Simulation summary

AgInPtO4 (Imma, No. 74), Pb_In center, 1 out of 4 by DFT (PBEsol) (remark: doubtful) => total spin magnetic moment of the cell 0.331 Bohr magnetons, largest atomic spin magnetic moment 0.035 Bohr magnetons